Crystal & Space group & Case & Theory & IP [eV] \\
\hline
KSn2I4Br & P21/c & (010) surface & r²SCAN & 6.10 \\